First-principles data

* tetragonal PaC2 [I4/mmm, No. 139], (0 0 1) surface plane, 6.1 Å film: r²SCAN WF 4.00 eV
* InSb, (100) film, about 8 Å thick, with As for the outermost Sb: GGA-PBEsol WF 4.34 eV
* Cu2Al5 [P-1], (010) surface, 11.3 Å film: LDA WF 4.40 eV
* tetragonal PdAs2 [I4/mmm, No. 139], freestanding sheet, 2 layers: LDA WF 4.82 eV
* TaAl3, slab model of the (100) surface, about 8 Å thick, with Ga for the outermost Al: GGA-PBE WF 4.40 eV
* Ag2Cu, slab model of the (0001) surface, about 13 Å thick ({111} on the underlying cubic axes): r²SCAN (remark: doubtful: the k-mesh, or the interpolation on it, may be too coarse) WF 4.32 eV
* cubic PdAu [Pm-3m, No. 221], (1 1 0) surface plane, 6.8 Å film: LDA WF 5.56 eV
* orthorhombic Co4Cu [Immm, No. 71], (0 0 1) surface plane, 6.1 Å film: r²SCAN WF 4.28 eV